DFT results

When gaseous PH2I (name: iodophosphine) is calculated with CCSD(T)//ωB97X-D3(BJ), the vertical ionization potential is 9.34 eV.

When gaseous In(OH2) (name: aquaindium) is calculated with r2SCAN-D4//ωB97X-D3(BJ) (remark: not checked against measurements), the vertical ionization potential is 5.19 eV, the adiabatic ionization energy is 5.15 eV, the adiabatic EA with the anion optimized to a complex of weakly interacting fragments is 0.64 eV and the anion vertical detachment energy (anion consists of loosely bound fragments) is 0.77 eV.

We ran PBE0-D3(BJ)//ωB97X-D3(BJ) on gaseous P(iPr)Cl2 (name: dichloro(isopropyl)phosphine) and found that its vertical ionization potential is 9.20 eV.

When gaseous MoF5(SMe) (name: pentafluoro(methanethiolato)molybdenum) is calculated with r2SCAN-D4//ωB97X-D3(BJ) (remark: not checked against measurements), the vertical ionization potential is 10.33 eV, the adiabatic ionization energy is 9.50 eV, the EA_v is 2.61 eV, the adiabatic EA is 3.49 eV and the vertical electron detachment energy of the anion is 3.68 eV.